r2SCAN run on CaMg2N4U (I4/mmm) finished: bulk modulus = 149 GPa